Simulation summary

carbon substituting for oxygen together with added hydrogen near the amorphous Al2O3/amorphous InGaZn4O7 interface (z = 1.9 Å into amorphous InGaZn4O7, with z = 0 at interface 1) was studied in HSE06 hybrid DFT (remark: one site in one model; the passivant doesn't stay bonded at the defect), where its total spin magnetic moment (q = +5) equals 0.00 μB.